First-principles data

formula & symmetry & system & theory & remark & result \\
\hline
the gas-phase ion-pair formation e⁻ + SnH(NMe2)2 → Sn(NMe2)2⁺ + H⁻ + e⁻ & - & - & CCSD(T)//ωB97X-D3(BJ) & not checked against measurements & thermochemical reaction threshold ΔE(0 K) 7.56 eV \\
4H-silicon carbide & - & interstitial molybdenum (Mo_i), 4H polytype, charge +1, spin 1/2, about C3v symmetry, nucleus: Si with 4 C at 1.88 to 1.89 Å, 3.67 Å from the atom with the most spin, mean of 3 alike & r2SCAN on HSE06 geometries & - & Voronoi spin population of the atom 0.006 electrons \\
Ti-O bond breaking by H2SO4(aq) in TiO2 modeled as a Ti(OH)3-OTi(OH)3 cluster & - & 3 extra explicit H2O, [preassociated etchant] = 1 M, via initial coordination of the entering group to the metal & ωB97M-V/SMD//B3LYP-D4 & this method missed its lab check; includes the metal's uptake of water; the metal may hold too few waters; forms with a further bridge, which can be much lower, were left out & free energy of the pre-reaction complex with respect to the isolated reactants at 25 °C -45.6 kJ/mol; relative free energy ΔG of IM1 at 25 °C (bond still intact, new ligand other than water at the metal centre, separated reactants taken as zero) -63.0 kJ/mol; free energy of the hydrogen-transfer transition state TS2 with respect to the isolated reactants at 25 °C -30.4 kJ/mol; Gibbs free energy of the second intermediate (bond intact, new non-water ligand on the metal) relative to the separated reactants at 25 °C -49.8 kJ/mol; Gibbs energy ΔG of the Ti–O bond-breaking transition state TS3 at 25 °C referenced to infinitely separated reactants -25.0 kJ/mol; G_rel of the product complex (25 °C, reference: infinitely separated reactants) -32.0 kJ/mol \\
hydroxylated α-Al2O3(0001), with 15.3 bridging OH per nm² & - & band of the umbrella of CH3 bonded to Si (3 modes per cell) at the reacting site before the step O-SiMe3* + Al2Me6 → O-Al2Me5* + SiMe4 (earlier: SiMe3(NMe2) binds at O-H and loses NMe2 as HNMe2), 1.4 nm² cell & GGA-PBEsol & such values missed their lab check in r2SCAN+rVV10 & intensity-weighted mean harmonic frequency 1187 cm⁻¹ \\
the reactant complex of the gas-phase ligand exchange Hf(C2H5)2F2 + Zn(C2H5)2 → Hf(C2H5)3F + Zn(C2H5)F & - & singlet & ωB97M-V//ωB97X-D3(BJ) & not checked against measurements & relative enthalpy at 298 K (vs. separated reactants) -27.7 kJ/mol \\
clean (2×4)-reconstructed (001) surface of InP with mixed dimers & - & neutral B atom on In's site, 2.77 nm² supercell & r2SCAN+rVV10 & this method missed its lab check; includes a rearrangement of the surface & segregation energy from the sixth atomic layer to the second atomic layer (a fourfold site next to one cation) (negative if favourable) -0.28 eV \\
CH3N(CH2)CH2 adsorbate on Al/Cu-terminated θ-phase CuAl2(101) & - & - & rev-vdW-DF2 & - & minimum bond length from adsorbed-species carbon to surface copper 2.02 Å; minimum bond length from adsorbed-species carbon to surface aluminum 2.06 Å; minimum bond length from adsorbed-species nitrogen to surface aluminum 1.98 Å; longest C–N bond in the adsorbed species 1.50 Å \\
amorphous In-Ga oxide (In:Ga = 2:1) & - & In atom (bonded to 6 O; to 5 O without the defect; 2.72 Å from the defect) at an O vacancy holding one H (charge +1; as H on metal; the missing O was bonded to 2 In and 2 Ga; nearest metals Ga at 1.8 Å, Ga at 2.6 Å, In at 2.7 Å, Ga at 3.5 Å and Ga at 3.5 Å) & r²SCAN & such values missed their lab check, which had only other elements; a learned potential made the glass; includes a lasting rearrangement of the glass & ¹¹⁵In C_Q -403 MHz; η_Q 0.52 \\
indium gallium zinc oxide & R3m, no. 160 & lanthanum at the indium position (La_In), ordered cell, neutral defect density 1e20 cm⁻³ & r2SCAN + T-matrix and Boltzmann transport & this method missed its lab check; the real, disordered material conducts heat much less well & lattice contribution to the thermal conductivity in the c direction at 300 K 15.8 W m-1 K-1 \\
hydroxylated monoclinic ZrO2(001), with 7.5 bridging OH per nm² & - & recoil ejection of OH from the surface, kick along the outward normal to the group OH as a whole, which has 2 O-Zr bonds to the surface and whose O lies 0.48 Å below the highest atom, 1.07 nm² cell at 0 K, one trajectory after a recoil of 7.275 eV & r2SCAN molecular dynamics & - & increase in potential energy at t = 62.1 fs 5.44 eV \\
reaction Si2H6* + Cl* -> SiH3SiH2* + HCl* on silicon-terminated TaSi2(10-12) precovered with 9.2 Cl/nm² & - & supercell area of 1.53 nm² & r2SCAN+rVV10//rev-vdW-DF2 & the same calculation in rev-vdW-DF2 missed its lab check on clean surfaces' barriers; the surface itself rearranges; the layer rearranges into a higher form than its reference, and a lower one may exist; the layer has a lower arrangement that the search missed; the barrier may be too high, as the path starts above the reactants' lowest state; may include a further rebuilding of the surface; the layer is metastable & reverse E_a relative to isolated adsorbed products 2.37 eV \\
monoclinic HfO2(001) after amination, with bridge-bonded NH2 at 3.8 nm⁻² and bridge-bonded OH at 3.8 nm⁻² & - & C atom (in C3H9Si; bonded to 3 H and Si; one of 3 alike) of the adsorbed product of the step N-H* + SiMe3(NMe2) → N-SiMe3* + HNMe2, coverage 0.95 × 10¹⁴ cm⁻² & r2SCAN ΔSCF on r2SCAN+rVV10 geometries & not checked against measurements; the surface is metastable, as it has a lower form; the product may have lower forms & initial-state C 1s CLS (ref.: C bonded to 3 H and Si in gas-phase DMATMS) -0.21 eV \\
Pt(PF3)2* → Pt(PF3)* + PF3* on Pt(111) & - & - & harmonic transition-state theory on rev-vdW-DF2 & this method missed its lab check on barriers; the barrier may be far too high, as the top wasn't joined to the reactant; no saddle, as the path falls straight to the products & decadic logarithm of the forward rate coefficient in s⁻¹ at 200 °C 8.6; decadic logarithm of the forward rate coefficient in s⁻¹ at 300 °C 9.2; decadic logarithm of the forward rate coefficient in s⁻¹ at 400 °C 9.6; log10 k_b (s⁻¹ per site, unit coverages) at 300 °C 8.4 \\
palladium silicide & P-62m, no. 189 & bound Cl–vacancy pair, with the vacancy on the Si site,, lowest in energy of the symmetry-distinct Si sites, Cl–Pd coordination number 9 & PBEsol on rescaled r2SCAN geometries & not checked against measurements & ZPE-uncorrected E_bind(Cl_i–vacancy) with attraction taken as positive 2.79 eV; energy released when the vacancy captures an interstitial Cl atom (positive if exothermic, with r²SCAN zero-point correction) 2.79 eV \\
Pt migration along the fcc Ir Σ11 (113)[1-10] symmetric tilt GB & - & - & RPBE & the same calculation in r2SCAN missed its lab check & activation energy for diffusion along [1-10] (including any defect formation energy) 2.47 eV; activation energy for diffusion along [33-2] (including any defect formation energy) 3.46 eV; change in diffusion activation energy from bulk to boundary (direction of lowest activation energy) -1.43 eV; E_a,gb(min) − E_a,bulk + ΔE_seg -1.61 eV \\
SiO2 (amorphous, 4.1 surface F per nm²) & - & C atom (bonded to H and 2 N; C-N 1.31 to 1.36 Å) of intact adsorbed 1,2,4-triazole, coverage 0.69 × 10¹⁴ cm⁻² & r2SCAN on r2SCAN+rVV10 geometries & one small patch, and a learned potential made the glass; the surface is metastable, as it has a lower form & ground-state partial charge on C from Bader analysis 1.07 e; Bader charge of C with the core hole (hole charge included) -0.18 e; increase in the adsorbate's Bader electron population with the core hole (an overestimate of the charge transfer) 0.10 \\